Simulation summary

We ran GGA-PBEsol on stannite Cu₂HgSnTe₄ and found that its bulk modulus B is 51 GPa.

We ran MACE-MPA-0 (machine-learned potential) on Pb₂GeSiTe₈ (C2/m, monoclinic) and found that its bulk modulus B is 28 GPa.

We ran GGA-PBEsol on SrMgScPt2 (I-4m2) and found that its bulk modulus B is 83 GPa.

We ran SevenNet-0 (machine-learned potential) on Nb₂Cr₃Mo (R3̄m, rhombohedral) and found that its bulk modulus B is 208 GPa.

We ran GGA-PBEsol on SrPbTi₂O₆ (Pmm2, orthorhombic) and found that its bulk modulus B is 123 GPa.

We ran SevenNet-l3i5 (machine-learned potential) on IrRuO₄ (Cmmm, orthorhombic) ((1,1) superlattice) and found that its bulk modulus B is 255 GPa.

When BaCaPd (P2₁/m, monoclinic) is calculated with PET-OMat-S (machine-learned potential), the bulk modulus B is 19 GPa.

When Nb₂VMn₃ (P4/mmm, tetragonal) is calculated with SOGGA, the bulk modulus B is 250 GPa.

We ran GGA-PBEsol on KAg2YCl6 (R-3) and found that its bulk modulus B is 15 GPa.

We ran GGA-PBEsol on Zr₃Rh₂AuAl₃ (P6̄2m, hexagonal) and found that its bulk modulus B is 155 GPa.

We ran GGA-PBEsol on GaTaO₄ (Cmmm, orthorhombic) and found that its bulk modulus B is 206 GPa.

We ran MACE-MPA-0 (machine-learned potential) on W2Cr3Fe (Amm2) and found that its bulk modulus B is 246 GPa.

When CdSnPAs (Cc, monoclinic) is calculated with SevenNet-0 (machine-learned potential), the bulk modulus B is 50 GPa.

We ran HSE12 on MgHfZn₂ (Fm3̄m, cubic) and found that its bulk modulus B is 87 GPa.

When LiLuS₂ (I4₁/amd, tetragonal) is calculated with PET-OMat-S (machine-learned potential), the bulk modulus B is 52 GPa.

When La2Ir2Ni (Immm) is calculated with GGA-PBEsol, the bulk modulus B is 125 GPa.

When YHfNO₂ (I2₁2₁2₁, orthorhombic) is calculated with GGA-PBEsol, the bulk modulus B is 195 GPa.

When CsRbCd₂P₂ (P4mm, tetragonal) is calculated with GGA-PBEsol, the bulk modulus B is 24 GPa.

We ran MACE-MPA-0 (machine-learned potential) on Pb₂Sb₂O₇ (Imma, orthorhombic) and found that its bulk modulus B is 134 GPa.

We ran PET-OMAD-S (machine-learned potential) on Cu3In2 (C2/m) (remark: doubtful: it relaxed to a cell whose proportions differ from the given one's by over 8%) and found that its bulk modulus B is 79 GPa.

We ran SevenNet-l3i5 (machine-learned potential) on SrPt₂Cu₃ (P6/mmm, hexagonal) and found that its bulk modulus B is 111 GPa.

We ran PET-OMAD-S (machine-learned potential) on La₂YAlN (P4/mmm, tetragonal) and found that its bulk modulus B is 70 GPa.

We ran PET-OMAD-S (machine-learned potential) on Ti₂RuZn (P4/mmm, tetragonal) and found that its bulk modulus B is 152 GPa.

When La₄Ir₄NiPd (C2/m, monoclinic) is calculated with SevenNet-0 (machine-learned potential), the bulk modulus B is 93 GPa.